Calculated properties

formula & system & theory & minimum Ta-Al internuclear distance [Å] & q$_{Bader}$(Ta solute) [e] & solute-induced expansion normal to the boundary (relative to the clean boundary) [Å] \\
\hline
Ta replacing Sc at the Σ = 3 (112)[1-10] symmetrical tilt grain boundary in Cu3Au-type Al$_3$Sc & solute coverage of 1.22 nm⁻² & r2SCAN & 2.72 & -1.13 & -0.06 \\